Calculated properties

compound  case  functional  remark  result
hydrogen-terminated silicon (110) with one Si-H bond per top-layer atom  etch step (*Si)(*SiH)2SiH → the surface without it + SiH2(g) (SiH2 leaving, with its neighbour's H), 1.25 nm² cell  HSE06-D3(BJ)//r2SCAN+rVV10  its k-points omit Γ, so the gap may be too wide  calculated E_gap (thin slab, incl. surface states, before reaction) 2.51 eV; slab valence band maximum (VBM) including surface states, relative to vacuum, before reaction -5.54 eV; lowest unoccupied level of the slab relative to the vacuum level before reaction -3.03 eV
β-Si3N4(0001) terminated with 6.0 NH2 and 6.0 NH groups per nm²  reaction N-Si(SiCl3)(NH2)2* + NH3 → N-Si(NH2)3* + SiHCl3 (co-reactant's ligand exchange; following N-H* + Si2Cl6 → N-Si(SiCl3)Cl2* + HCl and then N-Si(SiCl3)Cl2* + NH3 → N-Si(SiCl3)Cl(NH2)* + HCl and then N-Si(SiCl3)Cl(NH2)* + NH3 → N-Si(SiCl3)(NH2)2* + HCl; the grafted Si is bonded to one NH of the surface; SiCl3 = trichlorosilyl), 1.50 nm² cell  r2SCAN+rVV10  -  calculated energy gap of the unreacted thin slab including surface states 3.85 eV; calculated E_LUMO − E_HOMO of the thin slab after the step (surface states counted, any volatile product removed) 3.68 eV
unterminated diamond(100) (2×1) with symmetric surface dimers  etch step CHF3(g) → CF2 (near the surface, with no covalent bond to it) + F (on 1 C) + H (on 1 C) (CHF3 breaking its C-F bond), 1.01 nm² cell  HSE06-D3(BJ)//r2SCAN+rVV10  its k-points omit Γ, so the gap may be too wide; other bonds change too; r2SCAN+rVV10's magnetism here may be an artefact  calculated transition-state bandgap of the thin slab with surface states 2.31 eV
clean InP(001)-2×4 with mixed dimers  reaction SbH3(g) → SbH2* + H* (dissociative adsorption; SbH2 goes to the In atom and H to the P atom) at the two atoms of one dimer (bare In and bare P), 2.77 nm² cell  r2SCAN+rVV10  its k-points omit Γ, so the gap may be too wide  calculated energy gap of the unreacted thin slab including surface states 1.37 eV; calculated transition-state bandgap of the thin slab with surface states included 1.05 eV; calculated E_LUMO − E_HOMO of the thin slab with the products on the surface (surface states counted) 1.33 eV
H/Ge(100)-(2×1) with H-Ge-Ge-H dimers  etch step (*Ge)GeCl3 → *GeCl + GeCl2(g) (GeCl2 leaving; once the site has reacted with 2 HCl), 1.28 nm² cell  HSE06-D3(BJ)//r2SCAN+rVV10  its k-points omit Γ, so the gap may be too wide; may include the relief of strain in an etched pit  calculated post-step slab gap (thin slab, incl. surface states, free of gaseous products) 1.87 eV; vacuum-aligned highest occupied level of the product slab, free of gaseous products -5.33 eV; lowest unoccupied energy level of the slab relative to vacuum after the reaction step and removal of any gaseous product -3.46 eV
(11-20) face of AlN, otherwise bare  reaction H2(g) + C2H5* → H* + C2H6(g) (exchange with a surface group; the molecule's H atom bonds to the surface group's C atom, and the rest of the molecule stays on the surface) at a surface Al atom, a neighbouring N bears H, 1.07 nm² cell  r2SCAN+rVV10  its k-points omit Γ, so the gap may be too wide  calculated energy gap of the unreacted thin slab including surface states 3.28 eV; calculated E_LUMO − E_HOMO of the thin slab after the step (surface states counted, any volatile product removed) 3.43 eV
dried amorphous SiO2, with strained, exposed Si and 1.4 free OH per nm²  reaction O-H* + WF6 → O-WF5* + HF (first ligand exchange), 1.45 nm² cell  r2SCAN+rVV10  one patch of a glass that a learned potential made  calculated energy gap of the unreacted thin slab including surface states 5.79 eV; calculated transition-state bandgap of the thin slab with surface states included 2.79 eV; calculated E_LUMO − E_HOMO of the thin slab after the step (surface states counted, any volatile product removed) 3.12 eV
GaN(10-10) terminated by Ga–NH2 and N–H groups (one per surface Ga and N, respectively)  reaction N-H* + WF6 → N-WF5* + HF (first ligand exchange), 0.99 nm² cell  r2SCAN+rVV10  -  calculated energy gap of the unreacted thin slab including surface states 2.56 eV
hydroxylated α-Al2O3(0001), with 15.3 bridging OH per nm²  reaction O-H* + O-Ta(OH)4* → (O)2Ta(OH)3* + H2O (condensation; following O-H* + TaCl5 → O-TaCl4* + HCl and then O-TaCl4* + H2O → O-TaCl3(OH)* + HCl and then O-TaCl3(OH)* + H2O → O-TaCl2(OH)2* + HCl and then O-TaCl2(OH)2* + H2O → O-TaCl(OH)3* + HCl and then O-TaCl(OH)3* + H2O → O-Ta(OH)4* + HCl; the grafted Ta is bonded to one O and two OH of the surface), 1.37 nm² cell  HSE06-D3(BJ)//r2SCAN+rVV10  -  calculated energy gap of the unreacted thin slab including surface states 5.92 eV; highest occupied orbital energy E_HOMO of the unreacted slab (vacuum level at zero) -6.89 eV; slab LUMO energy relative to vacuum before the reaction step -0.97 eV; calculated transition-state bandgap of the thin slab with surface states included 5.96 eV; calculated E_LUMO − E_HOMO of the thin slab after the step (surface states counted, any volatile product removed) 5.73 eV; E_HOMO (slab, vs. vacuum, after reaction, any gas product removed) -6.67 eV
4H-SiC(0001), with one H on each top Si atom  reaction Si-H* + InMe3 → Si-InMe2* + CH4 (ligand exchange on a hydrogen-ended surface), 0.98 nm² cell  HSE06-D3(BJ)//r2SCAN+rVV10  on the hexagonally stacked one of this polytype's two terraces  calculated energy gap of the unreacted thin slab including surface states 3.44 eV; highest occupied orbital energy E_HOMO of the unreacted slab (vacuum level at zero) -6.51 eV; slab LUMO energy relative to vacuum before the reaction step -3.07 eV; calculated transition-state bandgap of the thin slab with surface states included 2.79 eV; calculated E_LUMO − E_HOMO of the thin slab after the step (surface states counted, any volatile product removed) 3.36 eV; E_HOMO (slab, vs. vacuum, after reaction, any gas product removed) -6.34 eV
bare rutile GeO2(110) slab  etch step F2(g) → F (on 1 Ge) + F (on 1 O) (F2 breaking its F-F bond), 1.07 nm² cell  HSE06-D3(BJ)//r2SCAN+rVV10  sensitive to the slab's thickness  calculated E_gap (thin slab, incl. surface states, before reaction) 3.49 eV; slab valence band maximum (VBM) including surface states, relative to vacuum, before reaction -9.17 eV; lowest unoccupied level of the slab relative to the vacuum level before reaction -5.68 eV; calculated thin-slab energy gap with the products still on the surface, taking surface states into account 3.53 eV
monoclinic HfO2(001) hydroxylated to 7.6 bridging OH/nm²  reaction O-H* + Zr(NMe2)4 → O-Zr(NMe2)3* + HNMe2 (first ligand exchange), 1.06 nm² cell  HSE06-D3(BJ)//r2SCAN+rVV10  -  calculated energy gap of the unreacted thin slab including surface states 5.93 eV; highest occupied orbital energy E_HOMO of the unreacted slab (vacuum level at zero) -7.85 eV; slab LUMO energy relative to vacuum before the reaction step -1.92 eV; calculated E_LUMO − E_HOMO of the thin slab after the step (surface states counted, any volatile product removed) 4.17 eV; E_HOMO (slab, vs. vacuum, after reaction, any gas product removed) -5.68 eV; energy of the slab's lowest unoccupied state relative to the vacuum level after reaction and removal of any gas-phase product -1.51 eV
hydroxylated rutile SnO2(110), with 4.7 terminal OH and 4.7 bridging OH per nm²  etch step *Sn + *OH + HCl(g) + H2O(g) → *Sn-Cl + H2O(g) + H2O(g) (HCl turning OH into H2O, with H2O as the proton's relay), 1.29 nm² cell  HSE06-D3(BJ)//r2SCAN+rVV10  sensitive to the slab's thickness  calculated E_gap (thin slab, incl. surface states, before reaction) 3.36 eV; slab valence band maximum (VBM) including surface states, relative to vacuum, before reaction -8.41 eV; lowest unoccupied level of the slab relative to the vacuum level before reaction -5.05 eV; calculated post-step slab gap (thin slab, incl. surface states, free of gaseous products) 3.21 eV; vacuum-aligned highest occupied level of the product slab, free of gaseous products -8.47 eV; lowest unoccupied energy level of the slab relative to vacuum after the reaction step and removal of any gaseous product -5.26 eV
monoclinic ZrO2(001) hydroxylated to 7.5 bridging OH/nm²  reaction O-H* + TaCl5 → O-TaCl4* + HCl (first ligand exchange), 1.07 nm² cell  HSE06-D3(BJ)//r2SCAN+rVV10  -  calculated energy gap of the unreacted thin slab including surface states 5.52 eV; highest occupied orbital energy E_HOMO of the unreacted slab (vacuum level at zero) -7.86 eV; slab LUMO energy relative to vacuum before the reaction step -2.35 eV; calculated E_LUMO − E_HOMO of the thin slab after the step (surface states counted, any volatile product removed) 4.58 eV; E_HOMO (slab, vs. vacuum, after reaction, any gas product removed) -8.38 eV; energy of the slab's lowest unoccupied state relative to the vacuum level after reaction and removal of any gas-phase product -3.80 eV
bare GaAs(110)  etch step *GaF2 + HF(g) → *GaF2-F + H (on 1 As), where F is shared with Ga (HF splitting its H-F bond; once the site has reacted with 2 HF), 1.35 nm² cell  r2SCAN+rVV10  its k-points omit Γ, so the gap may be too wide  calculated E_gap (thin slab, incl. surface states, before reaction) 1.73 eV; calculated thin-slab energy gap with the products still on the surface, taking surface states into account 1.73 eV
(100)-oriented Si0.5Ge0.5 with a 2×1 surface whose dimer atoms each carry one H  etch step (*Ge)2(*SiH)Ge• + ClF3(g) → (*Ge)2(*SiH)GeF + ClF2(g) (the dangling bond taking F from ClF3), 1.22 nm² cell  HSE06-D3(BJ)//r2SCAN+rVV10  its k-points omit Γ, so the gap may be too wide; one random arrangement of the alloy  calculated E_gap (thin slab, incl. surface states, before reaction) 1.24 eV; slab valence band maximum (VBM) including surface states, relative to vacuum, before reaction -5.15 eV; lowest unoccupied level of the slab relative to the vacuum level before reaction -3.92 eV